Computed values

1. an adlayer of Cp on Ir(111), 1.03 nm² cell: rev-vdW-DF2 work function at an adsorbate density of 1.0 nm⁻² 4.67 eV, layer-averaged Bader charge of the adsorbates at a surface density of 1.0 nm⁻² -0.07 e, work function at an adsorbate density of 1.9 nm⁻² 4.02 eV, layer-averaged Bader charge of the adsorbates at a surface density of 1.9 nm⁻² -0.19 e, work function at an adsorbate density of 2.9 nm⁻² 3.69 eV, layer-averaged Bader charge of the adsorbates at a surface density of 2.9 nm⁻² -0.27 e
2. initially clean Mo(110) after adsorption of 14.3 H atoms per nm², 0.84 nm² surface cell: r2SCAN+rVV10 (remark: this method missed its lab check on level shifts) Φ 4.69 eV, change in surface work function compared with the surface before modification 0.03 eV
3. SiH(ads) on Cu(111), surface cell area 0.9 nm²: rev-vdW-DF2 work function at an adsorbate density of 1.1 nm⁻² 4.88 eV, layer-averaged Bader charge of the adsorbates at a surface density of 1.1 nm⁻² 0.27 e, work function at an adsorbate density of 4.4 nm⁻² 4.65 eV, layer-averaged Bader charge of the adsorbates at a surface density of 4.4 nm⁻² 0.08 e, work function at an adsorbate density of 6.7 nm⁻² 4.70 eV, layer-averaged Bader charge of the adsorbates at a surface density of 6.7 nm⁻² 0.06 e
4. elemental ruthenium in P6₃/mmc, free-standing (101̄0) nanofilm (thickness 1.41 nm), slab of 12 atomic layers cleaved to leave Ru 0.78 Å above the underlying plane on each face: PBEsol on rescaled r2SCAN geometries (remark: this method missed its lab check on elements' work functions) work function Φ 4.90 eV